Computed values

crystal	symmetry	system	method	remark	quadrupole coupling eQVzz/h of ⁴⁵Sc [MHz]
diamond cubic Si	Fd-3m, No. 227	interstitial scandium atom, charge +2, spin 1/2, about C3v symmetry, nucleus: Sc with 10 Si at 2.49 to 2.83 Å, part of the defect and with the most spin	DD-PBE0 on HSE06 geometries	not checked against measurements	6.82